Simulation summary

| compound | space group | system | functional | remark | m_e* [m_e] |
|---|---|---|---|---|---|
| tetragonal YTaO4 (yttrium orthotantalate) | P-4m2, no. 115 | at p = 7.5 GPa | PBEsol | doubtful | 0.63 |
| monoclinic ordered Ba0.5Sr0.5Nb2O6 | P2/m, no. 10 | under biaxial strain of +2.4% in the (100) plane, other dimensions fixed | PBEsol | - | 0.76 |
| cubic C4H12Br4FeAs | F-43m, no. 216 | at p = 3 GPa | r2SCAN+D3(BJ) | doubtful | 5.86 |
| CS2 | P42/mnm | - | LDA | doubtful | 1.68 |
| tetragonal BaAgPO4 | P-42c, no. 112 | - | r²SCAN | - | 0.53 |
| 2H-barium nickel trioxide | P6_3/mmc, no. 194 | - | vdW-DF3-opt2 | - | 1.34 |
| triclinic C10H14O4Pt | P-1, no. 2 | at p = 6 GPa | rVV10 | doubtful | 1.93 |
| Li2HgSiS3Se | Cc | - | PBEsol | - | 0.18 |
| orthorhombic SbNO | I2_12_12_1, no. 24 | ε = -4.5% along [001], all other strain components zero | HLE17 | - | 0.66 |
| orthorhombic Pb2SnO4 (lead orthostannate) | Pnma, no. 62 | - | PBEsol | - | 0.55 |
| trigonal Mg5SnS4Te2 | P3m1, no. 156 | - | PBEsol | - | 0.95 |
| monoclinic H3PO4 (orthophosphoric acid) | Cm, no. 8 | at p = 1 GPa | r2SCAN+D3(BJ) | - | 0.49 |
| trigonal Cd5ZnSSe5 | P3m1, no. 156 | under biaxial strain of -1% in the (0001) plane | GLLB-SC | - | 0.11 |
| cubic CsAu (caesium auride) | Pm-3m, no. 221 | - | WC | - | 0.21 |
| tetragonal MgLi2PbS4 | I-42m, no. 121 | - | r2SCAN-L | - | 0.37 |
| triclinic C4H5BrClN3 | P-1, no. 2 | at p = 0.5 GPa | rVV10 | doubtful | 4.03 |